Calculated properties

* amorphous In-Ga-Zn oxide (In:Ga:Zn = 3:1:2), O atom (neighbours Ga at 1.90 Å (which has 4 O), Zn at 1.96 Å (3 O), Zn at 2.08 Å (4 O), In at 2.26 Å (5 O); 2.98 Å from the defect) at an O vacancy (charge +2; the missing O was bonded to 1 In and 2 Zn; nearest metals Zn at 2.2 Å, In at 2.6 Å, Zn at 2.9 Å, Zn at 3.2 Å and In at 3.2 Å): HSE06 on r²SCAN geometries (remark: such values missed their lab check; a learned potential made the glass) ¹⁷O C_Q 2.58 MHz, ηQ 0.62
* amorphous InGaZnO4 (cooled at 270 K/ps), O atom (bonded to 2 In and 2 Zn at 1.93 to 2.26 Å), defect-free, quenched sample 8: r²SCAN (remark: such values missed their lab check; a learned potential made the glass) ¹⁷O C_Q -1.53 MHz, ηQ 0.78
* amorphous Ga-Zn oxide (Ga:Zn = 1:5), O atom (bonded to 1 Ga and 2 Zn; 3.83 Å from the defect) at an O vacancy (charge 0; the missing O was bonded to 4 Zn; nearest metals Zn at 1.6 Å, Zn at 1.7 Å, Zn at 1.7 Å, Zn at 1.9 Å and Zn at 3.7 Å): HSE06 on r²SCAN geometries (remark: such values missed their lab check; a learned potential made the glass) ¹⁷O C_Q -4.57 MHz
* amorphous In-Ga-Zn oxide (In:Ga:Zn = 3:1:1), O atom (bonded to 2 In, 1 Ga and 1 Zn at 1.98 to 2.31 Å), defect-free, quenched sample 2: r²SCAN with semicore states (remark: such values missed their lab check; a learned potential made the glass) ¹⁷O C_Q 3.75 MHz
* amorphous In-Ga-Zn oxide (In:Ga:Zn = 2:1:2), O atom (bonded to 1 In and 3 Zn at 1.96 to 2.13 Å), defect-free, quenched sample 2: HSE06 on r²SCAN geometries (remark: such values missed their lab check; a learned potential made the glass) ¹⁷O C_Q 1.58 MHz
* amorphous phase of In-Ga-Zn-O with 1:4:1 cation stoichiometry, O atom (bonded to 1 In and 2 Ga; 2.96 Å from the defect) at an O vacancy (charge 0; the missing O was bonded to 3 Ga; nearest metals Ga at 1.4 Å, Ga at 1.6 Å, Ga at 2.1 Å, Ga at 2.8 Å and Ga at 3.4 Å): LAK on r²SCAN geometries (remark: such values missed their lab check; a learned potential made the glass) ¹⁷O C_Q 5.62 MHz
* amorphous phase of In-Ga-Zn-O with 10:1:1 cation stoichiometry, O atom (bonded to 4 In; 3.72 Å from the defect) at an O vacancy holding one H (charge +1; as H on metal; the missing O was bonded to 4 In; nearest metals In at 2.2 Å, In at 2.2 Å, In at 2.5 Å, In at 3.1 Å and Zn at 3.4 Å): r²SCAN (remark: such values missed their lab check; a learned potential made the glass) ¹⁷O C_Q -1.25 MHz, ηQ 0.86
* amorphous phase of In-Ga-Zn-O with 2:1:1 cation stoichiometry, O atom (bonded to 4 In; 2.96 Å from the defect) at interstitial H (charge -1; as a hydroxyl; nearest metals Ga at 2.4 Å, In at 2.7 Å, In at 2.7 Å, In at 2.8 Å and In at 2.8 Å): HSE06 on r²SCAN geometries (remark: such values missed their lab check; a learned potential made the glass; metals trap two of the electrons, and in HSE06 such forms are almost never as stable as charge +1) ¹⁷O C_Q 2.28 MHz
* amorphous phase of In-Ga-Zn-O with 1:3:6 cation stoichiometry, O atom (bonded to 2 In and 1 Zn; 3.27 Å from the defect) at an O vacancy holding two H (charge 0; as two H on metals; the missing O was bonded to 1 In, 1 Ga and 1 Zn; nearest metals Ga at 2.2 Å, Zn at 2.2 Å, In at 2.3 Å, Zn at 3.3 Å and Zn at 3.5 Å): HSE06 on r²SCAN geometries (remark: such values missed their lab check; a learned potential made the glass) ¹⁷O C_Q 4.62 MHz
* amorphous phase of In-Ga-Zn-O with 4:2:3 cation stoichiometry, O atom (neighbours Ga at 1.87 Å (which has 4 O), In at 2.13 Å (4 O), In at 2.16 Å (5 O); 2.76 Å from the defect) at an O vacancy (charge 0; the missing O was bonded to 1 In, 1 Ga and 2 Zn; nearest metals Ga at 1.7 Å, Zn at 1.9 Å, Zn at 2.0 Å, In at 2.9 Å and Ga at 3.2 Å): HSE06 on r²SCAN geometries (remark: such values missed their lab check; a learned potential made the glass; the sign means little, as η is near 1) ¹⁷O C_Q 4.70 MHz, ηQ 0.98
* amorphous phase of In-Ga-Zn-O with 4:1:1 cation stoichiometry, O atom (neighbours Ga at 1.81 Å (which has 4 O), In at 2.18 Å (6 O), In at 2.20 Å (5 O); 2.52 Å from the defect) at an O vacancy (charge +2; the missing O was bonded to 3 In and 1 Ga; nearest metals In at 2.2 Å, Ga at 2.2 Å, In at 2.4 Å, In at 2.7 Å and Zn at 3.0 Å): r²SCAN (remark: such values missed their lab check; a learned potential made the glass; includes a lasting rearrangement of the glass) ¹⁷O C_Q 5.93 MHz, ηQ 0.30
* amorphous phase of In-Ga-Zn-O with 1:1:4 cation stoichiometry, O atom (bonded to 2 Ga and 1 Zn; 2.90 Å from the defect) at an O vacancy holding two H (charge +2; as one H on metal and a hydroxyl; the missing O was bonded to 2 Ga and 1 Zn; nearest metals Ga at 1.8 Å, Zn at 1.9 Å, Ga at 2.0 Å, Ga at 3.2 Å and Ga at 3.4 Å): LAK on r²SCAN geometries (remark: such values missed their lab check; a learned potential made the glass) ¹⁷O C_Q 4.54 MHz
* a-Ga-Zn-O (cation ratio Ga:Zn = 1:1), O atom (neighbours Ga at 1.77 Å (which has 3 O), Ga at 1.80 Å (4 O); 2.88 Å from the defect) at an O vacancy holding two H (charge 0; as two H on metals; the missing O was bonded to 2 Ga and 2 Zn; nearest metals Ga at 1.9 Å, Zn at 2.3 Å, Zn at 2.7 Å, Zn at 3.0 Å and Ga at 3.0 Å): r²SCAN (remark: such values missed their lab check; a learned potential made the glass) ¹⁷O C_Q -5.17 MHz, ηQ 0.74
* a-In-Zn-O (cation ratio In:Zn = 5:1), O atom (bonded to 3 In; 3.21 Å from the defect) at an O vacancy (charge 0; the missing O was bonded to 3 In; nearest metals In at 1.9 Å, In at 2.5 Å, In at 2.5 Å, In at 3.1 Å and In at 3.3 Å): HSE06 on r²SCAN geometries (remark: such values missed their lab check; a learned potential made the glass; it may ionize in a larger cell) ¹⁷O C_Q 3.37 MHz
* amorphous phase of In-Ga-Zn-O with 2:2:1 cation stoichiometry, O atom (bonded to 2 Ga and 1 Zn at 1.83 to 1.90 Å), undefected host, quenched structure no. 5: HSE06 on r²SCAN geometries (remark: such values missed their lab check; a learned potential made the glass) ¹⁷O C_Q 6.02 MHz
* amorphous phase of In-Ga-Zn-O with 1:2:1 cation stoichiometry, O atom (bonded to 1 In and 3 Zn at 1.88 to 2.15 Å), undefected host, quenched structure no. 2: LAK on r²SCAN geometries (remark: such values missed their lab check; a learned potential made the glass; the sign means little, as η is near 1) ¹⁷O C_Q -1.67 MHz